Calculated properties

Ag4Pt3 (C2/m) was studied in r2SCAN meta-GGA, where its color coordinate L* equals 82, its colour parameter a* equals 0.00, its CIELAB b* equals 5 and its metric chroma C*ab equals 5.

Within r2SCAN+rVV10, Y4InSe3 (Cmmm) is found to have an interband ε2 at 0.5 eV of 28, an interband ε2 at 0.75 eV of 23, an interband ε2 at 1 eV of 20, an interband ε2 at 1.25 eV of 14, an interband ε2 at 1.5 eV of 11 and an interband ε2 at 2 eV of 10.

Sn2In2Se5 (C2/m) was studied in r2SCAN+rVV10, where its occupation n_4p per Se atom equals 4.5 and its barycentre of the filled part of the Se 4p band referenced to the valence band edge Ev equals -3.30 eV.

CuSr2O2I (R-3m) was studied in HSE06 hybrid DFT, where its computed energy band gap equals 4.07 eV.

Within r2SCAN meta-GGA, Sr3OS2 (P-3m1) is found to have an average net Bader charge per Sr atom of 1.52 e, an average net Bader charge per O atom of -1.55 e and an average net Bader charge per S atom of -1.51 e.

VTlCsCl6 (C2) was studied in r2SCAN+U+rVV10, where its enthalpy of formation equals -1.44 eV atom⁻¹.

Sn2Ti3Zr3Si (P-62m) was studied in r2SCAN meta-GGA, where its DOS at EF with SOC equals 0.53 per eV per atom.

Sn2PbCaS4 (P2/m) was studied in HSE06 hybrid DFT, where its computed min. direct gap equals 0.40 eV and its computed Eg (with SOC) equals 0.00 eV.

Within r2SCAN meta-GGA, Y3Pd7Ge2 (I4/mmm) is found to have an occupation n_4p per Ge atom of 3.0 and an occupied Ge 4p band center relative to the Fermi level of -3.58 eV.

Within HSE06 hybrid DFT, Hg5CsCl11 (C2/m) is found to have a computed energy band gap of 3.93 eV.

Within r2SCAN meta-GGA, chopinite Mg3P2O8 (P2_1/c) is found to have an average net Bader charge per Mg atom of 1.78 e, an average net Bader charge per P atom of 3.87 e and an average net Bader charge per O atom of -1.63 e.

Within r2SCAN meta-GGA, Pt4Ba2Ge3Sb (P-4m2) is found to have an interband ε2 at 0.5 eV of 56, an interband ε2 at 0.75 eV of 30, an interband ε2 at 1 eV of 32, an interband ε2 at 1.25 eV of 27, an interband ε2 at 1.5 eV of 24 and an interband ε2 at 2 eV of 19.

TaMnCu6Se8 (F-43m) was studied in r2SCAN meta-GGA, where its ratio of bulk to shear moduli (K/G) equals 1.67, its longitudinal speed of sound equals 3.37 km s⁻¹, its sound velocity vT (shear mode) equals 1.94 km s⁻¹, its average sound velocity equals 2.16 km s⁻¹, its TD equals 228 K and its minimum phonon thermal conductivity equals 0.51 W/mK.

Within r2SCAN meta-GGA, Ag4LaBa3 (P4/mmm) is found to have a real part of the dielectric function at 633 nm of 0.75 and an imaginary part of the dielectric function at 633 nm of 7.8.

CrPO4 (Pnma) was studied in r2SCAN+U shifted to the HSE06 gap, where its n∞ equals 1.85, its optical dielectric constant equals 3.42, its real part of the complex refractive index at 589 nm equals 1.88, its Δn(λ → ∞) equals 0.051, its birefringence at 589 nm equals 0.058 and its Abbe coefficient equals 37.

La2CuRhO6 (P-1) was studied in r2SCAN+U, where its occupation n_4d per Rh atom equals 7.0, its occupied Rh 4d band center relative to the Fermi level equals -3.38 eV, its occupation n_2p per O atom equals 4.8 and its occupied O 2p band center relative to the Fermi level equals -3.24 eV.

Mn2CrTe6 (P-31m) was studied in r2SCAN+rVV10, where its highest spin moment in any atom-centred sphere equals 3.59 μ_B.

VRb3Cl7 (P4/mbm) was studied in HSE06 hybrid DFT, where its computed energy band gap equals 1.99 eV.

C34H31NO2 (P1) was studied in r2SCAN+rVV10, where its ΔE_hull equals 160 meV per atom, its cohesive energy per atom equals 5.14 eV atom⁻¹ and its ρ equals 1.35 g cm⁻³.

TaSb (P4/nmm) was studied in r2SCAN+rVV10, where its interband ε2 at 0.5 eV equals 54, its interband ε2 at 0.75 eV equals 53, its interband ε2 at 1 eV equals 40, its interband ε2 at 1.25 eV equals 32, its interband ε2 at 1.5 eV equals 26 and its interband ε2 at 2 eV equals 24.

Within r2SCAN meta-GGA, ThLaN2 (R-3m) is found to have an unscreened plasma frequency of 4.70 eV, a root-mean-square Fermi velocity of 6.70 ×10⁵ m/s, a figure of merit ρ0λ of 15.7 ×10⁻¹⁶ Ω m², a ħω_p,min of 4.69 eV, a maximum plasma energy ħω_p of 4.70 eV and a product of bulk resistivity and mean free path (ρ0λ) along the optimal axis of 15.5 ×10⁻¹⁶ Ω m².

Within r2SCAN meta-GGA, Sn5Sr3 (Cmcm) is found to have a shear modulus of elasticity of 20.4 GPa, an elastic modulus (E) of 51.5 GPa, a Poisson ratio of 0.26, a ρ of 5.60 g cm⁻³, a B of 35.7 GPa and a universal elastic anisotropy index of 0.13.

RhTlRbCl6 (P312) was studied in r2SCAN+rVV10, where its enthalpy of formation equals -1.21 eV atom⁻¹.

Within r2SCAN shifted to the HSE06 gap, Na2CaTiO4 (I-42m) is found to have a n(E ⊥ c) at 589 nm of 1.76 and a refractive index along the c axis at 589 nm of 1.71.

Sb3As2 (R-3m) was studied in r2SCAN+rVV10, where its DOS at EF with SOC equals 0.45 per eV per atom.

Within r2SCAN meta-GGA, Ca4Ni3C3N2 (C2/m) is found to have a real part of the dielectric function at 633 nm of 0.25 and an imaginary part of the dielectric function at 633 nm of 7.1.

KCrV2O7 (P2/c) was studied in HSE06 hybrid DFT, where its magnitude of the largest Cr magnetic moment within atomic spheres equals 2.42 μ_B.

Sn2PtSr3 (Pnma) was studied in r2SCAN meta-GGA, where its unscreened plasma frequency equals 2.19 eV, its root-mean-square Fermi velocity equals 2.91 ×10⁵ m/s, its figure of merit ρ0λ equals 33.0 ×10⁻¹⁶ Ω m², its ħω_p,min equals 0.98 eV, its maximum plasma energy ħω_p equals 3.42 eV and its product of bulk resistivity and mean free path (ρ0λ) along the optimal axis equals 15.1 ×10⁻¹⁶ Ω m².

Tl3LiF6 (Fm-3m) was studied in r2SCAN meta-GGA, where its energy separation between the two highest valence bands equals 0.00 eV.

In9Co2La (P6/mmm) was studied in r2SCAN meta-GGA, where its mean La Bader volume equals 29.5 Å3, its mean Co Bader volume equals 15.0 Å3 and its mean In Bader volume equals 23.7 Å3.

Within r2SCAN meta-GGA, CaLaSn6 (P4/mmm) is found to have an occupation n_5p per Sn atom of 2.6 and an occupied Sn 5p band center relative to the Fermi level of -2.88 eV.

Within r2SCAN meta-GGA, Sc4Ru2PdZn (R-3m) (remark: metallic, and in good metals electrons carry most of the heat) is found to have a ratio of bulk to shear moduli (K/G) of 2.67, a longitudinal speed of sound of 5.33 km s⁻¹, a sound velocity vT (shear mode) of 2.66 km s⁻¹, an average sound velocity of 2.99 km s⁻¹, a TD of 346 K and a minimum phonon thermal conductivity of 0.90 W/mK.